Crystal; Symmetry; System; Theory; Remark; Result
Pb3AuPd12; P4/mmm; -; DFT-PBEsol; doubtful: two programs disagree under PBEsol; refractive index at a wavelength of 193 nm 1.285
RuIrO3; Pm-3m; -; DFT-PBEsol; doubtful; "refractive index at a wavelength of 193 nm 2.075; extinction coefficient κ (λ = 193 nm) 1.493"
HfPd4Al3; R-3m; -; DFT-r2SCAN; doubtful: two programs disagree under PBEsol; refractive index at a wavelength of 193 nm 1.782
calcite-type AlBO3; -; -; DFT-PBEsol; doubtful: two programs disagree under PBEsol; "refractive index at a wavelength of 193 nm 2.176; extinction coefficient κ (λ = 193 nm) 0.021"
Al5CuAg4; P4/mmm; -; DFT-r2SCAN; doubtful: two programs disagree under PBEsol; refractive index at a wavelength of 193 nm 0.941
Ag8Ni; I4/mmm; -; DFT-PBEsol; doubtful: two programs disagree under PBEsol; refractive index at a wavelength of 193 nm 0.997
In2AgPt3; P4/mmm; -; DFT-r2SCAN; -; "refractive index at a wavelength of 193 nm 1.735; extinction coefficient κ (λ = 193 nm) 1.981"
L12 SnPd3; -; +3% biaxial strain parallel to (111); DFT-r2SCAN; doubtful: two programs disagree under PBEsol; refractive index at a wavelength of 193 nm 1.319
AuZn2Ga; P4/mmm; -; DFT-PBEsol; doubtful: two programs disagree under PBEsol; refractive index at a wavelength of 193 nm 0.772
PtCePO; P4/nmm; -; DFT-PBEsol; doubtful; refractive index at a wavelength of 193 nm 2.125
Zn5Au; F-43m; -; DFT-r2SCAN; doubtful: two programs disagree under PBEsol; refractive index at a wavelength of 193 nm 0.633
PtCs2F5; P4/mmm; using the Fr2PtF5 cell parameters; DFT-r2SCAN; -; "refractive index at a wavelength of 193 nm 1.724; extinction coefficient κ (λ = 193 nm) 0.125"
Ag2Pd5Zr; I4/mmm; -; DFT-PBEsol; doubtful: two programs disagree under PBEsol; refractive index at a wavelength of 193 nm 1.017
AgTa2O6; P-1; -; DFT-PBEsol; -; "refractive index at a wavelength of 193 nm 2.008; extinction coefficient κ (λ = 193 nm) 1.357"
ordered CdSe0.8Te0.2; I4/mmm; -; TASK; doubtful; refractive index at a wavelength of 193 nm 1.441
SbGaO3; Cm; -; DFT-PBEsol; -; "refractive index at a wavelength of 193 nm 2.019; extinction coefficient κ (λ = 193 nm) 1.388; orientationally averaged refractive index in the long-wavelength limit 2.265"
Ag5Pd4; C2/m; -; DFT-PBEsol; doubtful: two programs disagree under PBEsol; refractive index at a wavelength of 193 nm 0.923
PbPd5P; P4/mmm; -; DFT-r2SCAN; doubtful: two programs disagree under PBEsol; refractive index at a wavelength of 193 nm 1.534
Mn3TeO6; R-3; -; DFT-PBEsol; -; "refractive index at a wavelength of 193 nm 2.025; extinction coefficient κ (λ = 193 nm) 1.209"
Cs4Ge2Cl4IBr3; Amm2; -; MGGAC; -; refractive index at a wavelength of 193 nm 1.623
Al3Ni2Co3Ti2; P4mm; -; DFT-PBEsol; -; "refractive index at a wavelength of 193 nm 1.535; extinction coefficient κ (λ = 193 nm) 2.293"
ordered Ga0.8Al0.2P; I-4m2; P = 4.5 GPa; DFT-HSE06; doubtful; refractive index at a wavelength of 193 nm 2.145
Co3RuW2; R-3m; using the Nb2RuCo3 cell parameters; DFT-r2SCAN; -; "refractive index at a wavelength of 193 nm 1.175; extinction coefficient κ (λ = 193 nm) 2.500"
GaPbInF6; P312; -; DFT-r2SCAN; doubtful: two programs disagree under PBEsol; refractive index at a wavelength of 193 nm 1.380